First-principles data

hohmannite (Fe2O(SO4)2·8H2O) in P-1
functional: r2SCAN+U+rVV10
H–O nearest-neighbor distance: 0.97 Å
S–O nearest-neighbor distance: 1.46 Å
Fe–O nearest-neighbor distance: 1.87 Å